DFT results

Calculations on CdMgSSe (P3m1, trigonal) (under 3 GPa) with DFT-r2SCAN yield a calculated E_g (direct) of 1.855 eV.